First-principles data

formula  space group  case  method  remark  result
Sc2Ge2O7  P21/c  -  DFT (r2SCAN)  -  mean bond length at the Ge site for 4-fold coordination 1.747 Å
Ga3P2As  C2/m  (001) surface, 10.0 Å film  DFT (r2SCAN)  -  WF 4.5 eV
CsRb3Sn4Bi4  Cm  -  SCAN+rVV10  doubtful: it includes the strain energy of another functional's geometry  mixing energy relative to CsSnBi and RbSnBi in the P63mc structure 1.066 meV per atom
monoclinic Cu7Ag  No. 10  -  DFT-PBEsol  -  lattice constant a 2.609 Å; lattice constant b 10.54 Å; cell length c 3.503 Å; crystal density 9.532 g cm⁻³; average distance from each atom to its closest neighbor 2.516 Å; mean bond length at the Ag site for 12-fold coordination 2.665 Å